Compound; Space group; Theory; Result
K2CaSi2O5(CO3); P6322; r2SCAN meta-GGA; "average phonon frequency of the K atoms 137 cm⁻¹; average phonon frequency of the Ca atoms 218 cm⁻¹; average phonon frequency of the Si atoms 594 cm⁻¹; average phonon frequency of the C atoms 1024 cm⁻¹; average phonon frequency of the O atoms 488 cm⁻¹"
Sr2Bi2O5; P2_1/m; r2SCAN meta-GGA; "average phonon frequency of the Sr atoms 138 cm⁻¹; average phonon frequency of the Bi atoms 114 cm⁻¹; average phonon frequency of the O atoms 357 cm⁻¹"
ZnNbF6; P312; r2SCAN meta-GGA; "average phonon frequency of the Zn atoms 180 cm⁻¹; average phonon frequency of the Nb atoms 247 cm⁻¹; average phonon frequency of the F atoms 287 cm⁻¹"
MoCl3; P-31c; r²SCAN+U+rVV10; "average phonon frequency of the Mo atoms 176 cm⁻¹; average phonon frequency of the Cl atoms 202 cm⁻¹"
Fe5Ni2; I4/mmm; r2SCAN meta-GGA; "average phonon frequency of the Fe atoms 223 cm⁻¹; average phonon frequency of the Ni atoms 179 cm⁻¹"
Ba2La2Mn4O11; Cmmm; r²SCAN+U; "arithmetic mean of the phonon frequencies 297 cm⁻¹; Debye temperature from the mean phonon frequency 571 K; maximum phonon gap 0 cm⁻¹; E_ZPE 55.3 meV atom⁻¹; cV(298 K) 0.412 J/(g K)"
wurtzite-derived ZnTiN2; -; r2SCAN meta-GGA; "average phonon frequency of the Zn atoms 169 cm⁻¹; average phonon frequency of the Ti atoms 334 cm⁻¹; average phonon frequency of the N atoms 527 cm⁻¹"
Nb2NiRuSn2; I-42d; r2SCAN meta-GGA; "average phonon frequency of the Nb atoms 182 cm⁻¹; average phonon frequency of the Ni atoms 212 cm⁻¹; average phonon frequency of the Ru atoms 198 cm⁻¹; average phonon frequency of the Sn atoms 154 cm⁻¹"